Computed values

Calculations on the (111) surface of BaIrAs<sub>2</sub> [Cmcm] with DFT (PBEsol) yield a surface energy γ of 0.8 J/m^2.
With r2SCAN meta-GGA, we obtain for interstitial H (H<sub>i</sub>) in CsZr<sub>3</sub>Se<sub>6</sub> [P-31m] a binding energy for single-H insertion of -0.35 eV, a relaxation volume of one H interstitial of 5.7 Å^3 and a M<sub>tot</sub>(host cell + one H atom) − M<sub>tot</sub>(host cell) of 1 μ_B.
With r2SCAN meta-GGA, we obtain for the (010) surface of Zr<sub>2</sub>MoBN<sub>2</sub> [Cmcm] a surface energy γ of 1.6 J/m^2.
With RPBE, we obtain for the (101) surface of La<sub>2</sub>Ir [Pnma] (slab: large) an adsorption energy of CO calculated with the RPBE functional of -1.60 eV.